Crystal	Functional	Remark	Result	measured
K-terminated KMgF<sub>3</sub> (001) covered by Rh (111)	r2SCAN+rVV10 with HSE06 band edges	-	n-type barrier height 5.53 eV	-
Bi<sub>2</sub>In<sub>4</sub>S<sub>9</sub> (101) on top of As<sub>2</sub>Te<sub>3</sub> (100)	r2SCAN+rVV10	-	work of separation W<sub>sep</sub> 0.400 J m-2; shortest distance across the interface 3.32 Å; interfacial dipole shift -0.100 eV	-
YGe (111) on top of TiSi<sub>2</sub> (111) (Fddd)	r2SCAN+rVV10	-	work of separation W<sub>sep</sub> 1.97 J m-2; shortest distance across the interface 2.35 Å; ΔΦ (YGe relative to TiSi<sub>2</sub>) -0.802 eV	-
Ag (100)/KBr (100) Schottky contact	r2SCAN+rVV10 with HSE06 band edges	this method failed a lab check: a barrier's change between two metals on one substrate	n-type barrier height 2.16 eV; p-type barrier height 3.35 eV	Ag on KBr: Schottky barrier for electrons = 4.3 eV (single crystal, evaporated Ag contact, photoelectric threshold and Fowler analysis, internal photoemission)
InOCl/ZrSe<sub>2</sub> bilayer	r2SCAN+rVV10	-	interlayer binding energy 10.0 meV/Å²; interlayer spacing 3.33 Å; dipole-induced potential step at the interface -0.0433 eV	-
film of LaSi on Ge (001)	r2SCAN with HSE06 band edges	-	n-type barrier height 0.387 eV; p-type barrier height 0.266 eV	-
Sm<sub>2</sub>O<sub>2</sub>S (0001)/AlP (110) stack, coincidence cell 4	r2SCAN+rVV10 with HSE06 band edges	4f levels left out	VBM of Sm<sub>2</sub>O<sub>2</sub>S relative to AlP -1.39 eV; CBM of Sm<sub>2</sub>O<sub>2</sub>S relative to AlP 0.273 eV	-
LaZn (100) on top of KNdS<sub>2</sub> (10-14)	r2SCAN+rVV10	-	shortest distance across the interface 2.32 Å; interfacial dipole shift 1.19 eV	-
Fm-3m Li2O(111) on P63/mmc LiO(0001)	r2SCAN+rVV10 with HSE06 band edges	-	VBM of Li<sub>2</sub>O relative to LiO 0.415 eV; CBM of Li<sub>2</sub>O relative to LiO 2.72 eV	-
KMgF<sub>3</sub> (110) on top of BiFeO<sub>3</sub> (11-20)	r2SCAN+rVV10	-	work of separation W<sub>sep</sub> 1.85 J m-2; shortest distance across the interface 2.00 Å; interfacial dipole shift -0.333 eV	-
Ag (100) on top of Ca<sub>4</sub>Sb<sub>2</sub>O (001)	r2SCAN+rVV10	-	shortest distance across the interface 2.81 Å; interfacial dipole shift 1.30 eV	-
SrF<sub>2</sub> (111) on top of SrO (100)	r2SCAN+rVV10	-	work of separation W<sub>sep</sub> 0.653 J m-2; shortest distance across the interface 2.48 Å; interfacial dipole shift 0.581 eV	-
RbGeI<sub>3</sub> (110) on top of BaSnO<sub>3</sub> (110)	r2SCAN+rVV10	-	work of separation W<sub>sep</sub> 0.408 J m-2; shortest distance across the interface 2.89 Å; interfacial dipole shift -0.305 eV	-
Na (100)/NdOCl (001) Schottky contact	r2SCAN+rVV10 with HSE06 band edges	this method failed a lab check: a barrier's change between two metals on one substrate; 4f levels left out	n-type barrier height 0.620 eV; p-type barrier height 5.32 eV	-
HgCdTe<sub>2</sub> (001) [zincblende (100)] on top of Ca<sub>2</sub>Ge (100)	r2SCAN+rVV10	-	work of separation W<sub>sep</sub> 1.19 J m-2; shortest distance across the interface 2.53 Å; interfacial dipole shift 1.57 eV	-
Im-3m W(110) on P42/m La2Pd2O5(100)	r2SCAN+rVV10	-	shortest distance across the interface 2.13 Å; interfacial dipole shift 1.87 eV	-